According to DFT-HSE06, a Mo atom occupying an Al lattice site (Mo<sub>Al</sub>) in α-Al<sub>2</sub>O<sub>3</sub> (most favourable atomic arrangement for each defect charge) (remark: not checked against measurements) has a transition level ε(0/-1) measured from the VBM of 6.68 eV, a shift per unit pressure of the (0/-1) defect level measured from the valence band edge, E<sub>T</sub> − E<sub>V</sub> of 11 meV/GPa and a rate of change with pressure of E<sub>C</sub> − E<sub>T</sub> for the (0/-1) level of 40 meV/GPa.
At the dielectric-dependent range-separated hybrid r2SCAN level, Al_ad on free-standing ML GaSe (remark: one charge is never the lowest in HSE06 (negative U); such values missed their lab check) shows a transition level ε(+1/0) measured from the VBM of 2.62 eV, a transition level ε(+1/0) measured down from the CBM of 1.11 eV, an ε(+1/0) vs. vacuum of -4.17 eV, a transition level ε(0/-1) measured from the VBM of 2.62 eV, a transition level ε(0/-1) measured down from the CBM of 1.12 eV and an ε(0/-1) vs. vacuum of -4.18 eV.
According to DFT-HSE06, a Ga-site vacancy (V<sub>Ga</sub>) in wurtzite GaN [#186] (most favourable atomic arrangement for each defect charge) (remark: the spin is unsure; not checked against measurements) has a transition level ε(0/-1) measured from the VBM of 1.46 eV, a shift per unit pressure of the (0/-1) defect level measured from the valence band edge, E<sub>T</sub> − E<sub>V</sub> of 2 meV/GPa and a rate of change with pressure of E<sub>C</sub> − E<sub>T</sub> for the (0/-1) level of 36 meV/GPa.
According to DFT-HSE06, a Ca atom occupying a Hf lattice site (Ca<sub>Hf</sub>) in monoclinic HfO<sub>2</sub> [#14] (remark: a charge may not be stable; the host's gap may be too narrow) has a transition level ε(+2/+1) measured from the VBM of 0.07 eV and a transition level ε(+2/+1) measured down from the CBM of 5.62 eV.
According to rev-vdW-DF2, Bi_Se in free-standing monolayer 2H-WSe<sub>2</sub> (remark: such values missed their lab check) has a transition level ε(+1/0) measured from the VBM of -0.22 eV, a transition level ε(+1/0) measured down from the CBM of 1.82 eV, an ε(+1/0) vs. vacuum of -5.54 eV, a transition level ε(0/-1) measured from the VBM of 0.62 eV, a transition level ε(0/-1) measured down from the CBM of 0.98 eV and an ε(0/-1) vs. vacuum of -4.70 eV.
According to rev-vdW-DF2, Co on Se's site in free-standing monolayer 2H-MoSe2 (remark: such values missed their lab check) has a transition level ε(+1/0) measured from the VBM of 0.00 eV, a transition level ε(+1/0) measured down from the CBM of 1.49 eV and an ε(+1/0) vs. vacuum of -5.53 eV.
At the r2SCAN with HSE06 band edges level, an In atom occupying a Si lattice site (In<sub>Si</sub>) in hafnon (HfSiO<sub>4</sub>) (remark: a charge may not be stable; an unsure finite-size correction; the carriers may be the host's own; the host's gap may be too narrow; the carriers probably lie mostly on the host's atoms; this method missed its lab check) shows a transition level ε(+3/+2) measured from the VBM of 0.27 eV and a transition level ε(+3/+2) measured down from the CBM of 6.97 eV.
According to r2SCAN with HSE06 band edges + a polaron self-interaction correction, a Na atom occupying an In lattice site (Na<sub>In</sub>) in bixbyite In<sub>2</sub>O<sub>3</sub> (Wyckoff 24d, CN = 6 (O), d<sub>avg</sub> = 2.19 Å) (remark: a charge may not be stable; the host's gap may be too narrow; the carriers probably lie mostly on the host's atoms) has a transition level ε(0/-1) measured from the VBM of 1.51 eV, a transition level ε(0/-1) measured down from the CBM of 1.09 eV, a transition level ε(-1/-2) measured from the VBM of 1.52 eV and a transition level ε(-1/-2) measured down from the CBM of 1.08 eV.